{"formula": "Ba₄SrRu₃O₁₂", "sg": "P6₃mc", "xc": "r2SCAN shifted to the HSE06 gap", "long-wavelength index of refraction": 2.45, "high-frequency dielectric constant": 5.99, "refractive index at 589 nm": 3.07, "Δn (long-wavelength limit)": 0.177, "589 nm birefringence": 0.437, "direct absorption onset at α = 1 μm⁻¹ [eV]": 1.89}
{"formula": "Ba₂Ag₅BiS₆", "sg": "C2/m", "xc": "r2SCAN shifted to the HSE06 gap with spin–orbit coupling", "long-wavelength index of refraction": 2.77, "high-frequency dielectric constant": 7.68, "refractive index at 589 nm": 3.25, "Δn (long-wavelength limit)": 0.217, "589 nm birefringence": 0.559, "direct absorption onset at α = 1 μm⁻¹ [eV]": 1.79}
{"formula": "C2H11N2O4P", "sg": "P21/c", "xc": "r2SCAN+rVV10 shifted to the HSE06 gap", "long-wavelength index of refraction": 1.54, "high-frequency dielectric constant": 2.37, "refractive index at 589 nm": 1.55, "Δn (long-wavelength limit)": 0.025, "589 nm birefringence": 0.026, "Abbe no.": 81}
{"formula": "Tl₃Ca₂UTe₆", "sg": "C2/m", "xc": "r2SCAN+rVV10 shifted to the HSE06 gap", "long-wavelength index of refraction": 3.20, "high-frequency dielectric constant": 10.2, "refractive index at 589 nm": 3.01, "Δn (long-wavelength limit)": 0.196, "589 nm birefringence": 0.533, "direct absorption onset at α = 1 μm⁻¹ [eV]": 1.00}
{"formula": "CsLaFeZr₆Cl₁₈", "sg": "P-31c", "xc": "r2SCAN+rVV10 shifted to the HSE06 gap", "long-wavelength index of refraction": 2.13, "high-frequency dielectric constant": 4.55, "refractive index at 589 nm": 2.32, "Δn (long-wavelength limit)": 0.001, "589 nm birefringence": 0.005, "direct absorption onset at α = 1 μm⁻¹ [eV]": 2.53}
{"formula": "Tl₄Tb₃YS₈", "sg": "R-3m", "xc": "r2SCAN+rVV10 shifted to the HSE06 gap", "long-wavelength index of refraction": 2.58, "high-frequency dielectric constant": 6.65, "refractive index at 589 nm": 2.75, "Δn (long-wavelength limit)": 0.074, "589 nm birefringence": 0.093, "direct absorption onset at α = 1 μm⁻¹ [eV]": 3.24}
{"formula": "LiCa₂TcN₄", "sg": "Pmn2₁", "xc": "r2SCAN shifted to the HSE06 gap", "long-wavelength index of refraction": 2.35, "high-frequency dielectric constant": 5.51, "refractive index at 589 nm": 2.51, "Δn (long-wavelength limit)": 0.082, "589 nm birefringence": 0.113, "Abbe no.": 10}
{"formula": "Ba₂PaN₃", "sg": "C2/m", "xc": "r2SCAN shifted to the HSE06 gap", "long-wavelength index of refraction": 2.66, "high-frequency dielectric constant": 7.08, "refractive index at 589 nm": 3.01, "Δn (long-wavelength limit)": 0.054, "589 nm birefringence": 0.161, "direct absorption onset at α = 1 μm⁻¹ [eV]": 1.82}
{"formula": "Pb3I4Br2", "sg": "R-3m", "xc": "r2SCAN+rVV10 shifted to the HSE06 gap", "long-wavelength index of refraction": 2.38, "high-frequency dielectric constant": 5.66, "refractive index at 589 nm": 2.54, "Δn (long-wavelength limit)": 0.060, "589 nm birefringence": 0.077, "Abbe no.": 11}
{"formula": "C28H36O2S4Si2", "sg": "P-1", "xc": "r2SCAN+rVV10 shifted to the HSE06 gap", "long-wavelength index of refraction": 2.71, "high-frequency dielectric constant": 7.33, "refractive index at 589 nm": 1.68, "Δn (long-wavelength limit)": 2.016, "589 nm birefringence": 0.844, "direct absorption onset at α = 1 μm⁻¹ [eV]": 0.67}
{"formula": "C17H15BrN2O2", "sg": "P-1", "xc": "r2SCAN+rVV10 shifted to the HSE06 gap", "long-wavelength index of refraction": 1.78, "high-frequency dielectric constant": 3.16, "refractive index at 589 nm": 1.83, "Δn (long-wavelength limit)": 0.195, "589 nm birefringence": 0.221, "Abbe no.": 20}
{"formula": "Cs₃AgCo₂Br₈", "sg": "P-3m1", "xc": "r2SCAN+U+rVV10 shifted to the HSE06 gap", "long-wavelength index of refraction": 1.79, "high-frequency dielectric constant": 3.21, "refractive index at 589 nm": 1.84, "Δn (long-wavelength limit)": 0.033, "589 nm birefringence": 0.035, "Abbe no.": 25}